Calculated properties

Calculations on the (11-20) facet of trigonal Hg2SeTe3Zn2 (space group P3m1) (4.4-Å-thick slab) with HSEsol yield an ionisation energy of 6.02 eV.

With PBEsol, we obtain for the (11-20) surface of CrRu3 (space group P-6m2) (5.3 Å film) an electron work function of 4.56 eV.

Calculations on monoclinic Cs4O5Sb2 (space group Cm) with SCAN+rVV10 yield an electron effective mass m* of 1.04 m_e.

Calculations on a neutral Se-on-Te antisite (next to 1 Hf and 2 Zr) in HfZrSe3Te (space group Pm) (24-atom cell) with HSE06+D3(BJ) yield a computed max. energy gap near EF of 0.357 eV and a computed HOMO-LUMO energy gap ΔEHL of 0.357 eV.